DFT results

Task: estimate the DFT-HSE06 result for substitutional tellurium on the selenium site (Te(Se)) in As2Se3 (arsenic triselenide) in No. 12 (4i Wyckoff site, 3 As neighbours, mean distance 2.62 Å) (remark: a lower state may be missing; this method missed its lab check).
Answer: only stable charge 0.00 e

Task: estimate the r2SCAN+rVV10 result for the band of the antisymmetric Si-C stretch of CH3 bonded to Si (mixed with the rock of CH3 bonded to Si; 2 modes per cell) at the reacting site after the step O-H* + SiMe3(NMe2) → O-SiMe3* + HNMe2 on dehydrated surface of amorphous SiO2 with strained, exposed silicon sites and free OH groups at 1.4 nm⁻² (cell area 1.5 nm²) (remark: one small patch, and a learned potential made the glass; the product may have lower forms).
Answer: mean length of the stretching bonds 1.859 Å, Cartesian force constant between the bond's two atoms (along the bond) 15.4 eV/Å² and share of the named motion in the band 53 %

Task: estimate the rev-vdW-DF2 result for the reaction Al(C2H5)F2* → AlF2* + C2H5* on Al-terminated Ni2Al3(10-11) (remark: this method missed its lab check).
Answer: activation barrier from the adsorbed reactant 0.53 eV and energy of the transition state relative to the gas-phase reactant -1.83 eV

Task: estimate the PBEsol on HSE06 geometries result for the vacancy-tungsten pair (V(O)–W(Hf)) in monoclinic hafnium oxide in No. 14 (charge +1, spin 1/2, on the O site with 4 Hf at a mean 2.20 Å, about C1 symmetry, nucleus: O with 1 W at 1.94 Å and 2 Hf at 2.13 to 2.16 Å, 1.94 Å from the atom with the most spin) (remark: the sign means little, as η is near 1).
Answer: quadrupole coupling eQVzz/h of ¹⁷O 2.23 MHz

Q: What does optB86b-vdW give for antiparallel (AP) GaSe-type AlSe on PtSe2, stacked AbC AccA from bottom to top (sites labeled bottom to top, uppercase for anions and lowercase for cations, strained to the same lattice parameter) (remark: not checked against measurements)?
A: The electrostatic potential step (vacuum above minus below) is 260.1 mV, the interlayer shear mode of rigid layers is 16.0 cm-1 and the interlayer breathing mode of rigid layers is 26.8 cm-1.

Task: estimate the DFT-r2SCAN result for interstitial W in wurtzite GaN in P63mc (charge 0, atom: N with 1 W at 1.81 Å and 2 Ga at 1.86 to 1.98 Å, 1.8 Å from the defect) (remark: metastable, as the same atoms form a lower defect).
Answer: Bader charge of N (ground state) -1.44 e and change in the Bader charge of N (from the perfect crystal) 0.17 e

Q: What does PBEsol on rescaled r2SCAN geometries give for an extra H atom in amorphous Ta4N (in one cell, at the most stable site, with nearby atoms Ta 1.92, Ta 1.99, Ta 2.00 Å away, without zero-point energy) (remark: not checked against measurements; a learned potential made the glass)?
A: The solution energy at the most stable site (per atom, from H2 gas) is -0.68 eV.

Task: estimate the DFT-r2SCAN result for an O atom (bonded to 1 In and 2 Ga; 3.63 Å from the defect) (the lower in shift of 2 such) at an O vacancy (charge 0; the missing O was bonded to 3 Ga; nearest metals Ga at 1.4 Å, Ga at 1.6 Å, Ga at 2.8 Å, Ga at 3.2 Å and Ga at 3.4 Å) in amorphous ternary oxide containing indium and gallium in a mole ratio of 1 to 5 (remark: not checked against measurements; a learned potential made the glass; with the core hole its sign may differ).
Answer: initial-state O 1s binding-energy shift (relative to its element's mean in the defect-free film) -0.62 eV and initial-state O 1s binding-energy shift (relative to the same atom without the defect) -0.06 eV